Computed values

AM05 run on Sr4Ga2SiGeN2 (space group Pm, #6) (remark: doubtful: it includes the strain energy of another functional's geometry) finished: formation energy referenced to the P21/m phases of Sr2GaGeN and Sr2GaSiN = 0.200 meV per atom